Al1 Ru3 Zr2 [P-3m1] by MACE-MPA-0 (machine-learned potential) => bulk modulus 199 GPa